Calculated properties

r²SCAN gives an O atom (bonded to 1 In and 2 Ga; 2.97 Å from the defect) at interstitial H (charge -1; as a hydroxyl; nearest metals Ga at 2.4 Å, Ga at 2.4 Å, Zn at 2.5 Å, In at 3.1 Å and In at 3.2 Å) in amorphous InGaZnO4 quenched at 3 K/ps (remark: such values missed their lab check; a learned potential made the glass; metals trap two of the electrons, and in HSE06 such forms are almost never as stable as charge +1; includes a lasting rearrangement of the glass) a quadrupole coupling C_Q of ¹⁷O of 6.00 MHz and a field-gradient asymmetry η of 0.32.

r2SCAN on HSE06 geometries predicts that a vacancy of O next to a vacancy of O in α-quartz SiO2 (P3221) (charge +1, spin 1/2, about C1 symmetry, nucleus: Si with 2 O at 1.64 Å and 1 Si at 2.41 Å, with the most spin) (remark: this charge is never the stable one; the isotropic part lacks core polarization) has an isotropic ²⁹Si hyperfine coupling a of -731 MHz and an axial ²⁹Si hyperfine coupling b (A∥ = a + 2b) of -63.5 MHz.

transition-state theory on optB88-vdW//r2SCAN+rVV10 predicts that the reaction [C2H3O2]* + Ru(tmm)(CO)3 → [C2H3O2]Ru(tmm)(CO)2* + CO (Ru(tmm)(CO)3 = tricarbonyl(trimethylenemethane)ruthenium) at a full inhibitor layer of acetic acid (bound by AcOH → C2H3O2* + ½ H2; 7.6 per nm²) on clean ruthenium (0001) surface (lateral cell area 1.57 nm², under 10 Pa of gas) (remark: not checked against measurements; an unconfirmed saddle; with estimated vibrations) has a Arrhenius activation energy of the reaction from the adsorbed state (250 °C) of 2.17 eV, a log10 of the rate constant of the reaction from the adsorbed state in s⁻¹ (250 °C) of -8.4, a log10 of the reverse rate constant in s⁻¹ (250 °C) of 7.0 and a log10 of the reaction probability per collision (250 °C) of -22.5.

scalar-relativistic r2SCAN predicts that an isolated Fe⁰–Pb⁰ atom pair (lowest electronic state found, unrestricted calculation) (remark: spin-contaminated, so the true ground state's may differ) has a net number of unpaired spins (2 Å apart) of 2, a net number of unpaired spins (2.2 Å apart) of 2 and a net number of unpaired spins (2.4 Å apart) of 2.

r2SCAN+rVV10 predicts that an unsupported 7-cation-layer Hf0.5Zr0.5O2 (110) slab cleaved from the tetragonal P42/nmc phase (indices in the a, b, c = 3.6, 3.6, 5.2 Å setting, Hf/Zr alternating plane by plane, adsorbate-free) (remark: not checked against measurements; the film left that phase as it relaxed, and what it became depends on the search) has an effective coordination number in cation layer 7 (counted from the face with the higher vacuum level) of 4.9.

HSE06 (partly with r2SCAN force constants) + T-matrix and Boltzmann transport predicts that C_Ga in beta-Ga2O3 (C2/m, No. 12) (Ga_tet site, net charge +1, C off-site in the optimized geometry, defect conc. 1E20/cm³, excluding free-carrier scattering) (remark: the same calculation in r2SCAN missed its lab check on dopants that give free carriers) has a mean phonon-defect scattering rate from the mass change alone (1.5 THz) of 0.25 ns⁻¹, a mean phonon-defect scattering rate from the mass change alone (2 THz) of 0.87 ns⁻¹, a mean phonon-defect scattering rate from the mass change alone (3 THz) of 3.5 ns⁻¹, a mean phonon-defect scattering rate from the mass change alone (4 THz) of 14 ns⁻¹ and a mean phonon-defect scattering rate from the mass change alone (6 THz) of 49 ns⁻¹.

RPBE//rev-vdW-DF2 predicts that SiH2Cl2_ads → SiH2Cl_ads + Cl_ads on silicon-terminated NbSi2(10-12) has an activation barrier from the adsorbed reactant of 0.21 eV and an energy of the transition state relative to the gas-phase reactant of 0.18 eV.

r2SCAN+rVV10 on r2SCAN geometries gives an interstitial Mo impurity in hydrogenated silicon nitride dielectric (amorphous SiN:H, [H] = 20 at.%) (most stable site in each amorphous cell, cell-averaged) (remark: not checked against measurements; the glass is a bond-switching model; the guest binds to a flaw of the glass in some cells) a transition level above valence band (+3/+1) of 0.67 eV.

LDA predicts that wurtzite-type AlN with La substituting 8.33% of the cations in c-axis-oriented columns (no external stress, supercell composition Al44La4N48) has a static permittivity perpendicular to c (at fixed strain) of 9.97 and a static permittivity along c (at fixed strain) of 10.75.

r²SCAN gives an H atom (neighbours Ga at 1.67 Å (which has 3 O), In at 1.97 Å (5 O); nearest O at 2.71 and 2.73 Å) at an O vacancy holding one H (charge -1; as H on metal; the missing O was bonded to 2 In and 2 Ga; nearest metals Ga at 2.0 Å, In at 2.2 Å, In at 2.4 Å, Ga at 2.5 Å and Ga at 3.3 Å) in amorphous In-Ga-O with In:Ga = 3:1 (remark: such values missed their lab check, which had only other elements; a learned potential made the glass; it may ionize in a larger cell; metals trap two of the electrons, and in HSE06 such forms are almost never as stable as charge +1; includes a lasting rearrangement of the glass) a quadrupole coupling C_Q of ²H of 0.069 MHz and a field-gradient asymmetry η of 0.27.

LC-ωPBE-D3(BJ)/SMD//B3LYP-D4 predicts that the aqueous cleavage of the Si-Ge bond of Si(OSiH3)3-GeH3 (a cluster model of SiGe under its native oxide) by water (3 additional explicit water molecules, pure water, associative mechanism) (remark: this method missed its lab check; the change with temperature is unreliable; ωB97M-V's barriers for Ge and SiGe are far above those from measured etch rates) has a log10 of the Eyring rate per bond in s⁻¹ (80 °C, in pure water) of -4.2 and a log10 of the Eyring rate per bond in s⁻¹ (160 °C, in pure water) of -2.6.

LDA on r2SCAN geometries predicts that slip by 1/6[11-2] on the (111) plane in ZnS (F-43m, No. 216) (slip between the narrowly spaced planes (glide set), 3% out-of-plane compression, p–V-type work against that constant normal stress counted) (remark: not checked against measurements) has a unstable stacking fault energy (relaxed only along the normal) of 1014 mJ/m² and a fault energy after the whole slip (relaxed only along the normal) of 26.7 mJ/m².

RPBE//rev-vdW-DF2 gives SiBr3I adsorbed on Si-terminated ZrSi2(021) (axes c < a < b) (remark: the same calculation in rev-vdW-DF2 missed its lab check) an adsorption energy (negative if bound) of 0.14 eV and a formation energy (against HBr(g), SiH4(g), HI(g) and H2(g)) of -2.41 eV.

rev-vdW-DF2 gives the reaction Si3H8* → SiH3SiH2SiH2* + H* on Si-terminated TiSi(210) (axes b < c < a) (remark: this method missed its lab check; it probably has a faster way to split) an energy of the transition state relative to the gas-phase reactant of -2.28 eV.

r2SCAN + T-matrix and Boltzmann transport gives F_O in rutile SnO2 (P4_2/mnm, No. 136) (defect charge +1, conc. 1E20 cm-3, w/o free-carrier scattering, directional avg.) (remark: this method missed its lab check on dopants that give free carriers; the defect's scattering is probably a little low) a lattice thermal conductivity at 200 K of 69.3 W/(m K), a lattice thermal conductivity at 400 K of 31.0 W/(m K) and a lattice thermal conductivity at 600 K of 19.9 W/(m K).

HSE06 on r2SCAN+rVV10 geometries gives wurtzite GaN doped with 33.3% Gd on the cation sites (zero stress, one Ga32Gd16N48 special quasirandom structure (SQS)) (remark: this method missed its lab check; 4f levels left out) a calculated band gap (counting any defect levels) of 2.90 eV.